DFT results

When a freestanding 0.18-nm-thick (010)-oriented thin film of PtSi (platinum silicide) [No. 62] (1 atomic layer) is calculated with RPBE on rescaled r2SCAN geometries (remark: this method missed its lab check on elements' work functions; as cut, the layer is separate chains rather than a bonded sheet; partly reconstructed from the ideal cut; counted from a Fermi level inside its gap), the workfunction ϕ is 4.77 eV.
We ran DFT-HSE06 on interstitial Ru in wurtzite ZnO [P63mc] (remark: a lower state may be missing; less sure for a partly filled d or f shell; a charge may not be stable; the host's gap may be too narrow; this method missed its lab check) and found that its (+2/+1) double donor level above the valence band is 2.46 eV, its (+2/+1) double donor level below the conduction band is 0.09 eV, its (+1/0) donor level above the valence band is 2.48 eV and its (+1/0) donor level below the conduction band is 0.06 eV.
We ran DFT-HSE06 on wurtzite GaN co-doped with Li (2.08% of cation sites) and Zr (4.17% of cation sites) (stress-free, one quasi-random Ga45Zr2LiN48 cell) (remark: this method missed its lab check) and found that its calculated energy band gap (counting any defect levels) is 2.8 eV.
We ran r2SCAN+rVV10//rev-vdW-DF2 on the H* adlayer on a tetragonal MoSi2(110) slab (Mo/Si termination) (1.25 nm² cell) (remark: not checked against measurements) and found that its average formation energy per adsorbate at a coverage of 22.4 nm⁻², relative to gas-phase H2 is -0.14 eV and its average formation energy per adsorbate at a coverage of 24.0 nm⁻², relative to gas-phase H2 is -0.05 eV.
When SiCl2 adsorbed on Rh(111) already carrying 7.9 CO adsorbates per square nanometre (1.01 nm² cell) is calculated with r2SCAN+rVV10//rev-vdW-DF2 (remark: the same calculation in rev-vdW-DF2 missed its lab check on clean surfaces; the slab's lower magnetic state isn't used), the surface binding energy of the adsorbate, E_b (negative if bound) is -3.54 eV and the adsorption energy relative to that on the clean surface (positive = destabilized) is 0.47 eV.
We ran LAK on r2SCAN geometries on an O atom (of a hydroxyl; neighbours Ga at 1.93 Å (which has 5 O), Zn at 2.12 Å (5 O), In at 2.27 Å (5 O); H at 1.017 Å; 1.02 Å from the defect) at an O vacancy holding two H (charge +2; as one H on metal and a hydroxyl; the missing O was bonded to 2 In, 1 Ga and 1 Zn; nearest metals Zn at 1.9 Å, In at 2.2 Å, Ga at 2.4 Å, In at 2.6 Å and Zn at 3.2 Å) in amorphous indium gallium zinc oxide with an atomic ratio of In:Ga:Zn = 2:1:2 (remark: such values missed their lab check; a learned potential made the glass; the sign means little, as η is near 1) and found that its ¹⁷O NMR quadrupolar coupling parameter C_Q is 3.58 MHz and its quadrupolar asymmetry parameter η_Q is 0.94.
When SiMe3(NMe2) adsorbed on a free monolayer of h-BN (coverage 0.74 per nm², intact) is calculated with r2SCAN+rVV10 in VASP (remark: not checked against measurements), the adsorption energy, negative when adsorption is favourable is -0.51 eV.
When a Ge dangling bond (backed by two Si and one Ge) near the interface of SiO2 on relaxed Si0.5Ge0.5(001) (0.5 Å into the Si0.5Ge0.5 from interface 2, total charge 0, reaction: Ge• + H2 → Ge-H + H) is calculated with DFT-r2SCAN (remark: one path at one site in one model; the released atom ends up bonded, not free; the same calculation in HSE06 missed its lab check), the energy of the transition state with respect to the neutral dangling bond plus free H2 is 0.93 eV, the energy of the final state with respect to the neutral dangling bond plus free H2 is 0.01 eV and the reaction energy for infinitely separated reactants and products is 1.35 eV.
When barium-site arsenic (As(Ba)) in rhombohedral barium titanate is calculated with DD-RSH-CAM, the (+3/+1) transition level above the valence band is 1.20 eV and the (+3/+1) transition level below the conduction band is 4.10 eV.
We ran transition-state theory on HSE06-D3(BJ)//r2SCAN+rVV10 on the etch step (*Ge)2(*GeBr)GeBr + Br2(g) → (*Ge)2GeBr2 + *GeBr2 (Br2 breaking the Ge-Ge dimer bond) on Ge(100)(2×1) with two Br atoms per dimer (one on each Ge) (1.28 nm² cell) (remark: r2SCAN+rVV10 missed its lab check on barriers; a lower path may exist) and found that its log₁₀[r(1 Torr, 25 °C)/s⁻¹] for reaction from the gas phase (r per free site) is -4.5, its log₁₀[r(1 Torr, 250 °C)/s⁻¹] for reaction from the gas phase (r per free site) is -1.7, its log₁₀[r(1 Torr, 600 °C)/s⁻¹] for reaction from the gas phase (r per free site) is 0.0, its log₁₀ of the surface reaction rate constant k (s⁻¹) from the adsorbed state at 25 °C is 1.5, its log₁₀ of the surface reaction rate constant k (s⁻¹) from the adsorbed state at 250 °C is 6.1 and its log₁₀ of the surface reaction rate constant k (s⁻¹) from the adsorbed state at 600 °C is 8.5.
When interstitial Cd in diamond cubic Si [Fd-3m] (net spin 0 μB at charge +2 and 1 μB at charge +1) is calculated with DFT-r2SCAN (remark: one charge is never the lowest (negative U); such values missed their lab check), the Franck–Condon relaxation energy in charge state +2 after a vertical transition from charge state +1 is 0.01 eV, the Huang–Rhys factor for lattice relaxation after the charge-state change +1 → +2, evaluated in charge state +2 is 0.30, the effective phonon energy ħΩ in charge state +2, along the +2/+1 configuration coordinate is 32 meV, the Franck–Condon relaxation energy in charge state +1 after a vertical transition from charge state +2 is 0.01 eV, the Huang–Rhys factor for lattice relaxation after the charge-state change +2 → +1, evaluated in charge state +1 is 0.29 and the effective phonon energy ħΩ in charge state +1, along the +2/+1 configuration coordinate is 32 meV.
When an extra Li atom in borosilicate glass with four B to 15 Si (charge +1, mean over cells) is calculated with r2SCAN+rVV10 on r2SCAN geometries (remark: not checked against measurements; the glass is a bond-switching model), the activation barrier for moving 10 Å from the ground-state site is 0.63 eV.
When a Zn vacancy with added 2 H near the interface of amorphous HfO2 on amorphous InGaZn4O7 (2.2 Å into the amorphous InGaZn4O7 from interface 1) is calculated with DFT-r2SCAN (remark: one site in one model; includes a wider rearrangement of the stack; not checked against measurements), the DFT reaction energy of passivation against H2 molecules, E_F at mid-gap in amorphous InGaZn4O7 (negative values exothermic) is -3.62 eV.
We ran LAK on r2SCAN geometries on a Zn atom (bonded to 4 O; 3.64 Å from the defect) at an O vacancy holding one H (charge -1; as H on metal; the missing O was bonded to 1 In, 1 Ga and 2 Zn; nearest metals In at 1.4 Å, In at 2.1 Å, In at 2.1 Å, Zn at 3.0 Å and Ga at 3.4 Å) in amorphous indium gallium zinc oxide with an atomic ratio of In:Ga:Zn = 4:2:3 (remark: such values missed their lab check; a learned potential made the glass; metals trap two of the electrons, and in HSE06 such forms are almost never as stable as charge +1; the sign means little, as η is near 1) and found that its nuclear quadrupole coupling constant C_Q of ⁶⁷Zn is 23.7 MHz.
When the Σ19 (331)[1-10] symmetric tilt grain boundary in rock-salt TiN is calculated with DFT-r2SCAN (remark: not checked against measurements), the work of separation, W_sep is 2.83 J m-2.
When NH3* + O* → NH2* + OH* on Ru(10-15) predosed to 8.9 O per nm² (1.35 nm² cell) is calculated with rev-vdW-DF2 (remark: not checked against measurements; the layer rearranges into a higher form than its reference, and a lower one may exist; the search may have missed a lower arrangement of the layer), the ΔE of reaction with adsorbates at infinite separation is -0.05 eV.